DFT results

gallium zinc oxide (amorphous, 1 Ga per 5 Zn), Zn atom (bonded to 4 O; 3.26 Å from the defect) at an O vacancy holding two H (charge +2; as one H on metal and a hydroxyl; the missing O was bonded to 2 Ga and 1 Zn; nearest metals Ga at 1.4 Å, Zn at 1.9 Å, Ga at 2.3 Å, Zn at 3.6 Å and Zn at 3.6 Å)
functional: r2SCAN
remark: such values missed their lab check; a learned potential made the glass; includes a lasting rearrangement of the glass
⁶⁷Zn quadrupole coupling constant (C_Q): 23.3 MHz
quadrupolar asymmetry parameter η<sub>Q</sub>: 0.26

non-crystalline In–Ga–Zn oxide with [In]:[Ga]:[Zn] = 3:1:2, Zn atom (neighbours O at 1.99, 2.05, 2.05 and 2.14 Å; H at 1.82 Å; nearest metal In at 2.74 Å; 1.82 Å from the defect) at interstitial H (charge -1; as H on metal; nearest metals Zn at 1.8 Å, In at 1.9 Å, In at 2.8 Å, Zn at 3.1 Å and Ga at 3.3 Å)
functional: LAK on r²SCAN geometries
remark: such values missed their lab check; a learned potential made the glass; usually not the lowest form at this charge
⁶⁷Zn quadrupole coupling constant (C_Q): -10.3 MHz
quadrupolar asymmetry parameter η<sub>Q</sub>: 0.86

non-crystalline InGaZnO<sub>4</sub> formed by cooling at 270 kelvin per picosecond, Zn atom (bonded to 4 O at 1.92 to 2.13 Å), defect-free, quenched sample 3
functional: HSE06 on r²SCAN geometries
remark: such values missed their lab check; a learned potential made the glass
⁶⁷Zn quadrupole coupling constant (C_Q): 28.3 MHz

non-crystalline In–Ga–Zn oxide with [In]:[Ga]:[Zn] = 2:1:1, Zn atom (bonded to 4 O; 3.83 Å from the defect) at interstitial H (charge -1; as a hydroxyl; nearest metals In at 2.6 Å, In at 2.7 Å, Zn at 2.8 Å, Ga at 2.8 Å and Zn at 3.2 Å)
functional: LAK on r²SCAN geometries
remark: such values missed their lab check; a learned potential made the glass; it may ionize in a larger cell; metals trap two of the electrons, and in HSE06 such forms are almost never as stable as charge +1
⁶⁷Zn quadrupole coupling constant (C_Q): 24.8 MHz

indium zinc oxide (amorphous, 1 In per 3 Zn), Zn atom (bonded to 4 O; 3.89 Å from the defect) at an O vacancy (charge +2; the missing O was bonded to 1 In and 3 Zn; nearest metals Zn at 1.7 Å, In at 2.0 Å, Zn at 2.6 Å, Zn at 3.1 Å and Zn at 3.2 Å)
functional: HSE06 on r²SCAN geometries
remark: such values missed their lab check; a learned potential made the glass
⁶⁷Zn quadrupole coupling constant (C_Q): 29.9 MHz

non-crystalline In–Ga–Zn oxide with [In]:[Ga]:[Zn] = 1:1:2, Zn atom (bonded to 4 O; 3.22 Å from the defect) at interstitial H (charge +1; as a hydroxyl; nearest metals Ga at 2.4 Å, Zn at 2.5 Å, Zn at 2.6 Å, Zn at 2.8 Å and Ga at 2.9 Å)
functional: LAK on r²SCAN geometries
remark: such values missed their lab check; a learned potential made the glass; the sign means little, as η is near 1
⁶⁷Zn quadrupole coupling constant (C_Q): -15.7 MHz

non-crystalline In–Ga–Zn oxide with [In]:[Ga]:[Zn] = 5:1:6, Zn atom (bonded to 4 O at 1.93 to 2.11 Å), defect-free, quenched sample 2
functional: r2SCAN
remark: such values missed their lab check; a learned potential made the glass
⁶⁷Zn quadrupole coupling constant (C_Q): -21.5 MHz
quadrupolar asymmetry parameter η<sub>Q</sub>: 0.81

amorphous In-Ga-Zn oxide (In:Ga:Zn = 1:3:6), Zn atom (bonded to 4 O at 1.89 to 2.07 Å), defect-free, quenched sample 2
functional: HSE06 on r²SCAN geometries
remark: such values missed their lab check; a learned potential made the glass
⁶⁷Zn quadrupole coupling constant (C_Q): 25.8 MHz

non-crystalline In–Ga–Zn oxide with [In]:[Ga]:[Zn] = 1:1:4, Zn atom (bonded to 4 O at 1.95 to 2.07 Å), defect-free, quenched sample 3
functional: HSE06 on r²SCAN geometries
remark: such values missed their lab check; a learned potential made the glass
⁶⁷Zn quadrupole coupling constant (C_Q): 47.2 MHz

amorphous In-Ga-Zn oxide (In:Ga:Zn = 4:2:3), Zn atom (bonded to 3 O at 1.87 to 1.95 Å), defect-free, quenched sample 3
functional: r²SCAN with semicore states
remark: such values missed their lab check; a learned potential made the glass
⁶⁷Zn quadrupole coupling constant (C_Q): 56.1 MHz

amorphous In-Zn oxide (In:Zn = 1:5), Zn atom (bonded to 4 O; to 5 O without the defect; 3.94 Å from the defect) at an O vacancy (charge 0; the missing O was bonded to 1 In and 4 Zn; nearest metals Zn at 1.7 Å, Zn at 1.7 Å, In at 2.3 Å, Zn at 2.3 Å and Zn at 2.4 Å)
functional: r2SCAN
remark: such values missed their lab check; a learned potential made the glass; it may ionize in a larger cell
⁶⁷Zn quadrupole coupling constant (C_Q): -12.3 MHz
quadrupolar asymmetry parameter η<sub>Q</sub>: 0.85